formula; space group; theory; remark; formation enthalpy [eV atom⁻¹]
Cu₃AsTe₄; Pmn2₁, no. 31; HSE06; doubtful: it includes the strain energy of another functional's geometry; -0.11
Mg₃ZnS₂Se₂; Pm, no. 6; PBEsol; -; -1.15
Sr₂LuBiO₆; P2₁/c, no. 14; r2SCAN+D4; -; -2.73
In₂Ga₃P₂Sb₃; Cm, no. 8; r2SCAN+D3(BJ)-ATM; -; -0.26
Li₂TiTeO₆; R3, no. 146; LDA; doubtful: it includes the strain energy of another functional's geometry; -2.33
Rb₂CaCl₂I₂; I4/mmm, no. 139; HSE06; -; -2.09
Pd₂Au₅Ag₂; C2/m, no. 12; rev-vdW-DF2; doubtful: it includes the strain energy of another functional's geometry; -0.09
Ni₄Au₃In₂; C2/m, no. 12; r2SCAN; -; -0.04
W₃VSe₅Te₃; Pm, no. 6; LDA; doubtful: it includes the strain energy of another functional's geometry; -0.36
VWAsP; Pmn21; r2SCAN+SOC; doubtful: it includes the strain energy of another functional's geometry; -0.47
PdCu₄Zn₅; P4/mmm, no. 123; SOGGA; doubtful: it includes the strain energy of another functional's geometry; -0.19
Y10Ga3As3; P-62m; optB88-vdW; doubtful: it includes the strain energy of another functional's geometry; -0.88
MnFeCo₄Ni₄; Pmm2, no. 25; r2SCAN; doubtful; 0.01
Mg₄NiO₅; C2/m, no. 12; PBEsol; -; -2.34
Cd3Zn2S2Te3; R3m; r2SCAN+D3(BJ)+SOC; doubtful: it includes the strain energy of another functional's geometry; -0.59
PdIn₂; Fddd, no. 70; vdW-DF3-opt2; doubtful: it includes the strain energy of another functional's geometry; -0.39